Crystal  Space group  Case  Theory  Remark  Result
Mn₂SnS₆  No. 12  neutral S monovacancy (next to 3 Mn), 27-atom supercell  DFT (LDA)  doubtful: the moment doesn't fit the electron count, so bands are partly filled on this k-mesh  theoretical gap between filled and empty levels 0.000 eV
Ge3S2Se  P21/m  P substituting for S (site 2 of 2), 1 in 8  DFT-HSE06  -  theoretical gap between filled and empty levels 0.000 eV
Ga₂SnTe  No. 122  Bi at the Te position, site fraction 1/10  rev-vdW-DF2  -  theoretical gap between filled and empty levels 0.000 eV
GdZnAsO  P4/nmm  neutral Zn-on-As antisite, 32-atom cell  DFT-PBEsol  -  theoretical gap between filled and empty levels 0.000 eV
CuZnGaSe₃  No. 8  -  rev-vdW-DF2  -  theoretical gap between filled and empty levels 0.024 eV
TiBr2  C2/m  neutral Br vacancy (site 2 of 2), 36-atom cell  rVV10  -  theoretical gap between filled and empty levels 0.145 eV
Ga3AlSeTe5  Cm  Bi substituting for Te (site 2 of 5), 1 in 15  revPBE0  -  theoretical gap between filled and empty levels 0.000 eV
CoC14N2H18O5  Pm  P substituting for O (site 1 of 5), 1 in 5  HLE17  -  theoretical gap between filled and empty levels 0.313 eV
MgMnVP₂O₈F₂  No. 2  neutral O monovacancy (site 3 of 4), 30-atom supercell  DFT-HSE06  -  theoretical gap between filled and empty levels 0.110 eV; net spin moment of the cell 12 μB; largest spin moment on one atom 4.155 μB
LaAsP  No. 14  Ge at the As position, doped with 25% germanium  N12  -  theoretical gap between filled and empty levels 0.000 eV
KPbP  No. 186  neutral P on the Pb site, 24-atom supercell  r2SCAN+rVV10  -  theoretical gap between filled and empty levels 0.000 eV
SnGe3Se3Te  R3m  Cu substituting for Sn, 1 in 4  DFT-HSE06  -  theoretical gap between filled and empty levels 0.000 eV
Sc₆WSb₂  No. 157  -  HISS  -  theoretical gap between filled and empty levels 0.000 eV
In7P2As4Sb  R3m  neutral Sb-on-As antisite (site 3 of 4), 42-atom cell  DFT (LDA)  -  theoretical gap between filled and empty levels 0.000 eV
SbSe  No. 12  -  HSEsol  -  theoretical gap between filled and empty levels 0.000 eV
BaSrPt  F-43m  Co substituting for Pt, 1 in 8  DFT-PBEsol  -  theoretical gap between filled and empty levels 0.000 eV
In₂AlSb₃  No. 8  Sn at the In position, site fraction 1/10  DFT-PBEsol  -  theoretical gap between filled and empty levels 0.000 eV
3C-SiC  F-43m  Au substituting for Si, 1 in 27  DFT (LDA)  -  theoretical gap between filled and empty levels 0.000 eV
In8P4As3Sb  Cm  Sn substituting for In (site 7 of 8), 1 in 16  DFT-HSE06  -  theoretical gap between filled and empty levels 0.000 eV
In₄Ga₂P₃Sb₃  No. 1  -  DFT (LDA)  -  theoretical gap between filled and empty levels 0.073 eV
Sn5Ge5Si2  P3m1  Sb substituting for Ge (site 1 of 5), 1 in 15  DFT-HSE06  -  theoretical gap between filled and empty levels 0.000 eV
HgP₂  No. 164  -  DFT (LDA)  -  theoretical gap between filled and empty levels 0.106 eV
BaSr2MgSi2O8  P-3m1  Cl substituting for O (6-fold site), 1 in 24  DSH  -  theoretical gap between filled and empty levels 3.925 eV; net spin moment of the cell 1 μB; largest spin moment on one atom 0.087 μB
Mo3Te4  R-3  Ti substituting for Mo, 1 in 12  DFT-HSE06  -  theoretical gap between filled and empty levels 0.000 eV